DFT results

VBiCa2O6 [#36] by DFT-PBE => energy of formation -2.50 eV per atom
TiLaO3 [#167] by DFT-r2SCAN => energy of formation -3.51 eV per atom
BiAc4O4Br [#12] by r2SCANh => energy of formation -3.04 eV per atom
BaHf(BO3)2 [R-3] by DFT-PBE => energy of formation -2.96 eV per atom
Cr2Cs7F11 [#139] by r2SCAN+U => energy of formation -2.85 eV per atom
CaZrB2O6 [#148] by DFT-PBE => energy of formation -2.93 eV per atom
SrCoGe2O6 [R3] by r2SCAN+U => energy of formation -2.12 eV per atom
ReCs2I6 [#225] by DFT-PBE => energy of formation -0.72 eV per atom
Sc2Cs3Br9 [#164] by r2SCAN+rVV10 => energy of formation -2.06 eV per atom
AlBePt6 [#225] by DFT-r2SCAN => energy of formation -0.49 eV per atom
NiGeSi2 [#166] by DFT-PBE => energy of formation -0.19 eV per atom
MnTc2Ti [#225] by DFT-r2SCAN => energy of formation -0.22 eV per atom
Sn4Ir4Nb3 [#215] by DFT-r2SCAN => energy of formation -0.29 eV per atom
Mn2OSe [#115] by r2SCAN+rVV10 => energy of formation -1.39 eV per atom
BaHfI6 [P312] by HSE06+D3 => energy of formation -1.34 eV per atom
Ru2KSb2 [#139] by DFT-r2SCAN => energy of formation -0.21 eV per atom
Ru4SrNaGe4 [#22] by DFT-r2SCAN => energy of formation -0.35 eV per atom
TiHfSr2O6 [#14] by r2SCAN+U => energy of formation -3.59 eV per atom
BeAl2SiN4 [Pc] by DFT-r2SCAN => energy of formation -1.50 eV per atom
MnVSi [#129] by DFT-PBE => energy of formation -0.39 eV per atom
AlCaB3O7 [#67] by DFT-r2SCAN => energy of formation -2.96 eV per atom
Mo3Se3I [#148] by DFT-r2SCAN => energy of formation -0.59 eV per atom
Pb3AuPt2Na3 [#189], spin-paired calculation by DFT-r2SCAN => energy of formation -0.28 eV per atom
P2Se2S [#36] by HSE06+D3 => energy of formation -0.04 eV per atom